At the r2SCAN on HSE06 geometries level, Ru replacing Al in aluminum nitride (charge 0, spin 1/2, about C1 symmetry, nucleus: Al with 4 N at 1.88 to 1.91 Å, 3.21 Å from the atom with the most spin) shows an e²qQ/h of ²⁷Al of 3.01 MHz and a Voronoi spin population of the atom of 0.004 electrons.
According to r2SCAN on HSE06 geometries, Ru on Al's site in α-Al2O3 (R-3c) (charge 0, spin 1/2, about C3 symmetry, nucleus: Al with 6 O at 1.84 to 2.02 Å, 2.67 Å from the atom with the most spin) has an e²qQ/h of ²⁷Al of 3.96 MHz and a Voronoi spin population of the atom of 0.002 electrons.